DFT results

* beta-silicon nitride [P63/m, hexagonal], C–C defect pair (C_N–C_N), charge -1, spin 1/2, on the N site with 3 Si at a mean 1.73 Å and the N site with 3 Si at a mean 1.73 Å, about C3h symmetry, nucleus: Si with 3 N at 1.74 to 1.76 Å and 1 C at 1.78 Å, 1.78 Å from the atom with the most spin, mean of 6 alike: PBEsol on HSE06 geometries (remark: this charge is never the stable one; the isotropic part lacks core polarization) isotropic ²⁹Si hyperfine coupling a 16.8 MHz, axial ²⁹Si hyperfine coupling b (A∥ = a + 2b) -1.69 MHz
* diamond cubic silicon [Fd-3m, cubic], Fe–Al defect pair (Fe_i–Al_Si), charge +1, spin 2, about Cs symmetry, nucleus: Si with 4 Si at 2.34 to 2.41 Å and 1 Fe at 2.47 Å, 2.47 Å from the atom with the most spin, mean of 2 alike: HSE (remark: the isotropic part lacks core polarization) isotropic ²⁹Si hyperfine coupling a 3.20 MHz, axial ²⁹Si hyperfine coupling b (A∥ = a + 2b) 1.00 MHz
* 4H-SiC [P63mc], interstitial N next to interstitial O, 4H polytype, charge +2, spin 1/2, about Cs symmetry, nucleus: Si with 4 C at 1.86 to 1.97 Å, 2.81 Å from the atom with the most spin, mean of 2 alike: HSE (remark: the isotropic part lacks core polarization) isotropic ²⁹Si hyperfine coupling a -42.6 MHz, axial ²⁹Si hyperfine coupling b (A∥ = a + 2b) -9.31 MHz
* α-quartz SiO2 [P3221], Nb on Si's site, charge 0, spin 1/2, about C2 symmetry, nucleus: Si with 4 O at 1.60 to 1.62 Å, 3.22 Å from the atom with the most spin, mean of 2 alike: PBEsol on HSE06 geometries (remark: the isotropic part lacks core polarization) isotropic ²⁹Si hyperfine coupling a -14.2 MHz, axial ²⁹Si hyperfine coupling b (A∥ = a + 2b) -1.10 MHz